DFT results

[HSE06 hybrid DFT] hexagonal Zr₄GeC₂S [P-6m2]: D(E) averaged from about 0.2 eV below to about 0.2 eV above EF = 0.308 states/eV per atom
[PBEsol+SOC] tetragonal Fe-Pt-Pd-Ni compound Fe₂PtPdNi₂ [P4/mmm], (101) slab, 5.1 Å film: D(E) averaged from about 0.2 eV below to about 0.2 eV above EF = 1.165 states/eV per atom, largest atomic spin magnetic moment = 2.964 μB, magnitude of the largest atomic orbital magnetic moment = 0.096 μB
[r2SCAN+SOC] trigonal Y-Zr-Zn compound Y₂ZrZn₃ [P-3m1], (10-10) slab, 12.6 Å film: D(E) averaged from about 0.2 eV below to about 0.2 eV above EF = 0.938 states/eV per atom
[DFT (PBEsol)] Ca-Zn-Ga-Al compound CaZn₂GaAl, thin (100)-oriented layer, about 10 Å thick ({100} on the underlying tetragonal axes), with In for the outermost Al (remark: doubtful): D(E) averaged from about 0.2 eV below to about 0.2 eV above EF = 0.397 states/eV per atom
[HSE06 hybrid DFT] triclinic Ag-Cu-In compound AgCu₃In [P-1], (001) slab, 6.1 Å film (remark: doubtful): D(E) averaged from about 0.2 eV below to about 0.2 eV above EF = 0.257 states/eV per atom
[BEEF-vdW] orthorhombic Au-Ag-Sn compound AuAg₄Sn [Amm2]: D(E) averaged from about 0.2 eV below to about 0.2 eV above EF = 0.250 states/eV per atom
[vdW-DF2] monoclinic Ta-Nb-W-Mo compound TaNbWMo₃ [P2₁/m], (100) slab, 13.5 Å film (remark: doubtful): D(E) averaged from about 0.2 eV below to about 0.2 eV above EF = 0.696 states/eV per atom
[HSE06 hybrid DFT] Mg4AgGa5 [P4/mmm], (101) surface, 8.9 Å film: D(E) averaged from about 0.2 eV below to about 0.2 eV above EF = 0.358 states/eV per atom
[r2SCAN meta-GGA] monoclinic Zr₂VN₂ (zirconium vanadium nitride) [C2/m], (110) slab, 8.2 Å film: D(E) averaged from about 0.2 eV below to about 0.2 eV above EF = 0.595 states/eV per atom
[DFT-LDA] tetragonal YFeGe (yttrium iron germanide) [I4/mmm]: D(E) averaged from about 0.2 eV below to about 0.2 eV above EF = 0.555 states/eV per atom, largest atomic spin magnetic moment = 0.001 μB, electron spin polarization in an energy window around EF = -28.67 %
[DFT (PBEsol)] Fe2Ir [C2/m] (remark: doubtful: it relaxed to a cell whose proportions differ from the given one's by over 8%): D(E) averaged from about 0.2 eV below to about 0.2 eV above EF = 1.125 states/eV per atom, electron spin polarization in an energy window around EF = 4.21 %, largest atomic spin magnetic moment = 2.262 μB
[r2SCAN+SOC] tetragonal Ti-Ir-Cu compound Ti₄IrCu [P4/mmm], (110) slab, 6.4 Å film: D(E) averaged from about 0.2 eV below to about 0.2 eV above EF = 1.198 states/eV per atom